Computed values

1. MoMg6 [Fm-3m]: revTPSS ΔE_f 0.3 eV per atom
2. Mo₆C₅ [#12]: r2SCAN meta-GGA electronic DOS in a window of about ±0.4 eV centered on the Fermi energy 0.577 states/eV per atom, Hill-averaged shear modulus G_H 102.4 GPa, Young's modulus E in the Hill approximation 262.4 GPa, VRH Poisson's ratio 0.281, longitudinal wave speed c_L in a polycrystal 6.315 km s⁻¹, transverse sound velocity v_t of the polycrystalline aggregate 3.484 km s⁻¹
3. Li₂SnF₆ (lithium hexafluorostannate) [#146]: r2SCAN meta-GGA (remark: doubtful) reciprocal of the direction-averaged inverse hole effective mass 6.533 mₑ
4. Ti₂NbSiGe₅ [#5], at 8 GPa: DFT (PBEsol) mean atomic volume 15 Å³/atom
5. Ba₂Mg₆Si₂Ge [#8]: DFT (PBEsol) mean atomic volume 25 Å³/atom
6. Au₂CuIn [#119]: HSE06 hybrid DFT electronic DOS in a window of about ±0.2 eV centered on the Fermi energy 0.245 states/eV per atom, ⟨v_F⟩ 12.30 10⁵ m/s
7. Mg₆Cd₂Zn₄Te₃S₉ [#6]: DFT-LDA (remark: doubtful: it includes the strain energy of another functional's geometry) ΔE_f -0.9 eV per atom
8. Pb₃STeSe [#12], -2.4% biaxial strain in the (100) plane: r2SCANh calculated electronic band gap 0.8 eV
9. Al2SeSCl2 [Pm], -1.2% uniaxial strain along [010]: HSE06+D3 calculated electronic band gap 4.7 eV
10. Ta₃Pd₂ [#139]: EAM (force field) lowest optical-branch frequency at the BZ center (negative for an imaginary mode) 88.10 cm^-1
11. Mg2In3MnS8 [R-3m]: MS2 calculated electronic band gap 0.0 eV
12. NiCu6 [C2/m]: EAM (force field) lowest optical-branch frequency at the BZ center (negative for an imaginary mode) 106.2 cm^-1